Computed values

| Compound | Space group | System | Method | Remark | Surface energy σ [J m-2] | expt. |
|---|---|---|---|---|---|---|
| GaIn2As3 (010) | Cc | thickness t = 6.3 Å | r²SCAN | doubtful: it includes the strain energy of another functional's geometry | 0.6 | - |
| zincblende ZnSe (110) | F-43m | thickness t = 8.1 Å | AM05 | doubtful: it includes the strain energy of another functional's geometry | 0.4 | surface energy 0.6 J/m² ((110) face, fracture energy, fracture experiments) |
| Zn6SSe5 (010) | Cm | thickness t = 12.1 Å | Stillinger-Weber (force field) | - | 1.0 | - |
| NaNO2 | Imm2 | (100) surface, 8.9 Å film | GGA-PBEsol | - | 0.2 | - |
| AgPS3 (110) | C2/m | thickness t = 17.0 Å | MACE-MPA-0 (machine-learned potential) | - | 0.0 | - |
| wurtzite AlSb | P63mc | (10-10) surface, 3.8 Å film | PET-OMat-S (machine-learned potential) | - | 0.4 | - |
| VCsBr3 (11-20) | P63/mmc | thickness t = 11.2 Å | GGA-PBE | not the ground state; doubtful: it includes the strain energy of another functional's geometry | 0.2 | - |
| NiPdSi2 (001) | P21/m | thickness t = 11.7 Å | MACE-MPA-0 (machine-learned potential) | - | 1.6 | - |
| monoclinic ZrO2 (100) | - | thickness t = 10.1 Å | rigid-ion Morse (force field) | - | 2.7 | ZrO2 (monoclinic, P21/c): mean surface energy 3.4 J/m² (surface enthalpy, anhydrous surface, averaged over facets, calorimetry on nanoparticles) |
| PbGe (110) | F-43m | thickness t = 11.4 Å | WC | doubtful: it includes the strain energy of another functional's geometry | 0.6 | - |
| Hf4CN2 (100) | I4/mmm | thickness t = 4.5 Å | r²SCAN | doubtful: it includes the strain energy of another functional's geometry | 1.7 | - |
| chalcopyrite GaAgS2 (110) | I-42d | thickness t = 6.1 Å | rSCAN | doubtful: it includes the strain energy of another functional's geometry | 0.5 | - |